{"formula": "monoclinic Pd3Sn4", "sg": "C2/m, No. 12", "xc": "GGA-PBEsol", "lattice constant a [angstrom]": 7.352, "unit cell dimension b [angstrom]": 4.255, "c-axis length [angstrom]": 9.610, "calculated density [g/cm³]": 9.070, "mean nearest-neighbour distance [angstrom]": 2.699, "average distance d_avg from Pd to the 8 nearest atoms [angstrom]": 2.756}
{"formula": "MgPd2As", "case": "(001) film, about 8 Å thick (on the ordered crystal's own axes), with Zn for the outermost Mg", "xc": "HSE12s", "calculated VBM–CBM gap [eV]": 0.0}
{"formula": "monoclinic Li5AuO4", "sg": "C2/m, No. 12", "case": "P at the O position, 1 of 16 replaced", "xc": "BEEF-vdW", "remark": "doubtful: it includes the strain energy of another functional's geometry", "energy of substitution [eV]": 5.1}
{"formula": "orthorhombic CdHg2S3", "sg": "Cmc21, No. 36", "xc": "LAK", "calculated VBM–CBM gap [eV]": 0.7}
{"formula": "YTi2Fe9", "sg": "R-3m", "case": "neutral Fe vacancy (6-fold site), 36-atom cell", "xc": "r²SCAN", "remark": "doubtful", "mean radial displacement of the defect's first coordination shell (positive outward) [angstrom]": -0.129, "max. displacement of host atoms [angstrom]": 0.159}
{"formula": "tetragonal SrNiGe3", "sg": "I4mm, No. 107", "xc": "GGA-PBEsol", "C33 [GPa]": 142.6, "C44 [GPa]": 51.23, "isotropic Poisson ratio (VRH)": 0.274, "longitudinal sound velocity v_l (polycrystalline) [km s⁻¹]": 4.728, "transverse sound velocity v_t of the polycrystalline aggregate [km s⁻¹]": 2.637, "elastic Debye temperature θ_D [K]": 330.1}
{"formula": "trigonal Cu4Al", "sg": "P-3m1, No. 164", "case": "(10-11) surface, 9.0 Å thick", "xc": "DFT-LDA", "D(E) averaged from about 0.2 eV below to about 0.2 eV above E_F [states/eV per atom]": 0.373}
{"formula": "rhombohedral Hf2Cr3Al", "sg": "R-3m, No. 166", "case": "Zn at the Al position, 1 of 4 replaced", "xc": "r²SCAN+SOC", "energy of substitution [eV]": 0.7}